Simulation summary

- In3 Mg1 (space group Pm$\bar{3}$m): DFT-r2SCAN electronic density of states near the Fermi level (within about 0.2 eV) 0.354 states/eV per atom, mean carrier speed at the Fermi energy 13.44 10⁵ m/s
- Mn6ZnGeC2 (space group P4/mmm), +1% uniaxial strain along [001]: DFT-r2SCAN electronic density of states near the Fermi level (within about 0.2 eV) 0.584 states/eV per atom, degree of spin polarisation around E$_{F}$ -27.14 %, maximum atom-resolved spin moment 2.526 μ_B